orthorhombic NbNi₃(100) slab (Pmmn), 6.3 Å thick layer by GGA-PBEsol → WF 4.80 eV
tetragonal Zr₂Ni(101) slab (I4/mcm), 6.0 Å thick layer by GGA-PBE → WF 3.55 eV
orthorhombic CaBi₂(001) slab (Cmcm), 9.1 Å thick layer by revPBE+D3(BJ) → WF 3.44 eV
FeCoNi (I4mm), (100) surface, 6.1 Å film by r²SCAN → WF 4.27 eV
tetragonal CoNiSi₄(110) slab (I4₁/amd), 5.7 Å thick layer by r²SCAN → WF 4.99 eV
ε-Cu₃Sb(100) slab, 8.6 Å thick layer by r²SCAN → WF 4.45 eV
hexagonal Ag₃Cd(0001) slab (P6₃/mmc), 4.7 Å thick layer by GGA-PBE → WF 4.39 eV
monoclinic Nb₂V₂CN₃(010) slab (Cm), 4.6 Å thick layer by revPBE → WF 3.52 eV
hexagonal VMoN₂(112̄0) slab (P6₃/mmc), 6.9 Å thick layer by AM05 → WF 3.93 eV
hcp Hf (P63/mmc), (10-10) surface, 10.9 Å film by GGA-PBE → WF 4.00 eV; vs expt.: Hf (hcp, P63/mmc): work function = 3.9 eV (photoemission)
trigonal Ti₃CN₂(101̄0) slab (P3̄m1), 10.5 Å thick layer by GGA-PBE → WF 3.86 eV
W(111) slab, 4.6 Å thick layer by GGA-PBE (remark: doubtful) → WF 3.55 eV; vs expt.: work function = 4.6 eV ((111) face, clean substrate before CO adsorption)
PtAu (P4/mmm), (110) surface, 12.1 Å film by GGA-PBE → WF 5.49 eV
orthorhombic NiCuAl(010) slab (Imm2), 5.0 Å thick layer by r²SCAN → WF 4.43 eV
tetragonal CaGa₃Si(100) slab (I4mm), 4.5 Å thick layer by GGA-PBE → WF 4.19 eV
Ge2BiSbTe5 (Cm), (010) surface, 9.1 Å film by GGA-PBEsol → WF 4.61 eV
ordered NbSTe₀.₇₅Se₀.₂₅, two-dimensional structure by GGA-PBE (remark: doubtful) → WF 5.41 eV
NiCu3 (R-3m), (11-20) surface, 3.7 Å film by r²SCAN → WF 4.45 eV
PdSb2 (C2/c), (001) surface, 15.0 Å film by GGA-PBE → WF 4.47 eV
WC-type MoP(112̄0) slab, 8.0 Å thick layer by GGA-PBEsol → WF 4.58 eV
Mn2Cu3 (C2/m), (100) surface, 7.3 Å film by GGA-PBEsol → WF 4.15 eV
WMo3SeTe7 (Pm), sheet, 2 layers by vdW-DF-cx → WF 4.49 eV
tetragonal NbSiAs(100) slab (P4/nmm), 5.2 Å thick layer by LDA → WF 4.78 eV
Ta4Se5S3, sheet by GGA-PBE → WF 5.53 eV
CoAl₆, (001)-oriented film, ~13 Å thick by optB86b-vdW → WF 4.16 eV
trigonal ordered Ba₀.₅Ca₀.₅Ga₂P₂(112̄0) slab (P3̄m1), 5.9 Å thick layer by r²SCAN → WF 3.98 eV
ordered In₀.₅Ga₀.₅S₀.₅Te₀.₅, two-dimensional structure by PBEsol+D3(BJ) (remark: doubtful) → WF 4.52 eV
TaSe₂, Cl-on-Se substitution in a sheet, dopant: Cl, 4.17% by LDA → WF 5.63 eV
orthorhombic RhTe₂(100) slab (Pnnm), 13.5 Å thick layer by GGA-PBE → WF 4.66 eV
PtNiGe (Pmmn), (100) surface, 5.6 Å film by GGA-PBEsol → WF 4.96 eV
orthorhombic Sc₃CoC₄(010) slab (Immm), 4.3 Å thick layer by GGA-PBE → WF 4.17 eV
monoclinic Ru₂PtNi(010) slab (Cm), 5.3 Å thick layer by GGA-PBE → WF 4.59 eV